Calculated properties

| formula | symmetry | functional | shear modulus (Hill average) [GPa] | Young's modulus (Hill average) [GPa] | Poisson's ratio (Hill average) | longitudinal speed of sound in a polycrystal [km/s] | transverse speed of sound in a polycrystal [km/s] | elastic Debye temperature [K] |
|---|---|---|---|---|---|---|---|---|
| Mg2ZrCrN4 | P2/m | PET-OMat-S (machine-learned potential) | 121.2 | 296.0 | 0.221 | 8.288 | 4.960 | 747.6 |